HSE06 hybrid DFT predicts that a (100) film of Rb2NaMnF6 (about 12 Å thick, with H for the outermost F) has a calculated VBM–CBM gap of 0.00 eV.

r2SCAN meta-GGA gives B substituting for C (site 1 of 2) in GeSi11C2 (space group Cm) (1 in 6) an a-axis length of 16.01 Å, a b-axis lattice constant of 3.601 Å, a length of lattice vector c of 8.992 Å, an average nearest-neighbor distance at the 4-coordinate dopant site of 2.092 Å and a relative change in mean atomic volume of 0.572 %.

r2SCAN+rVV10 predicts that the neutral Ir(V) defect in VMnIr₂ (space group P4/mmm, tetragonal) (32-atom supercell, referenced to the pure elements) (remark: doubtful: it includes the strain energy of another functional's geometry) has a formation energy of 1.53 eV.

HISS gives the (110) surface plane of Hf₂FeIn (space group P4/mmm, tetragonal) (8.6 Å thin film) an electron work function of 4.47 eV.

r2SCAN meta-GGA predicts that the (10-10) surface plane of Rb₂LiTiCl₆ (space group P-3m1, trigonal) (6.0 Å thin film) has a highest spin moment of any atom of 0.857 Bohr magnetons.

HSEsol predicts that the (11-20) surface plane of MgBe₂P₂ (space group P-3m1, trigonal) (12.7 Å thin film) (remark: doubtful: it includes the strain energy of another functional's geometry) has a γ_surf of 1.02 J/m2.

DFT (PBEsol) gives Ti substituting for Nb (12-fold site) in Nb5As4 (space group I4/m) (1 in 15) an energy of substitution of -0.13 eV.

r2SCAN meta-GGA gives the S(N) defect in Ga₇N₃As₄ (space group R3, rhombohedral) (1 out of 6) an a-axis length of 9.752 Å, a length of lattice vector c of 9.095 Å, an average nearest-neighbor distance at the 4-coordinate dopant site of 2.418 Å and a relative change in mean atomic volume of 5.182 %.